At the r²SCAN+U level, MgMnGe2O6 (P-3m1) shows an energy of formation of -2.0 eV/atom.
At the r2SCAN level, SrCo2NbN3 (Cmcm) shows a volume of 14 Å³/atom.